Computed values

gas-phase reaction HfCp2Cl2 + SiH3OSiOSiH3 → Hf(SiCl(OSiH3)2)Cp2Cl, second reactant: a molecular model of a twofold Si, which is a silylene; surface modeled: silica by transition-state theory with Eckart tunneling on PBE0-D3(BJ)//ωB97X-D3(BJ) (remark: not checked against measurements; overstated, as the saddle lies below the reactants) -> log10 of the bimolecular rate constant in cm³/(molecule·s) at 100 °C (high-pressure limit) -12.5, log10 of the bimolecular rate constant in cm³/(molecule·s) at 200 °C (high-pressure limit) -13.4, log10 of the bimolecular rate constant in cm³/(molecule·s) at 300 °C (high-pressure limit) -13.9, log10 of the bimolecular rate constant in cm³/(molecule·s) at 400 °C (high-pressure limit) -14.2
gas-phase protolysis Ru(EtCp)(dmpd) + HCOOH → Ru(EtCp)(HCOO) + Hdmpd, Hdmpd: 2,4-dimethyl-1,3-pentadiene, dmpd: 2,4-dimethylpentadienyl by transition-state theory with Eckart tunneling on r²SCAN-D4//ωB97X-D3(BJ) (remark: the same calculation in ωB97M-V missed its lab check on rates; part of the path wasn't followed, so the barrier may be higher) -> log10 of the bimolecular rate constant in cm³/(molecule·s) at 100 °C (high-pressure limit) -22.3, log10 of the bimolecular rate constant in cm³/(molecule·s) at 200 °C (high-pressure limit) -20.5, log10 of the bimolecular rate constant in cm³/(molecule·s) at 300 °C (high-pressure limit) -19.5, log10 of the bimolecular rate constant in cm³/(molecule·s) at 400 °C (high-pressure limit) -18.8